compound, space group, system, theory, remark, ⁹¹Zr quadrupole coupling constant CQ [MHz], Voronoi atomic spin population ρ [electrons]
HfZrO4, Pc, "La on Hf's site next to Sc on Hf's site, polar orthorhombic phase, Hf and Zr in alternate (001) planes, charge -1, spin 1/2, about C1 symmetry, nucleus: Zr with 7 O at 2.02 to 2.29 Å, 2.09 Å from the atom with the most spin", DD-PBE0 on HSE06 geometries, this charge is never the stable one, -14.0, -0.013